At the DFT-r2SCAN level, MnRh$_{6}$Cd$_{4}$In in Amm2, no. 38 shows a mean Cd–neighbor distance (8 nearest neighbors) of 2.760 Å.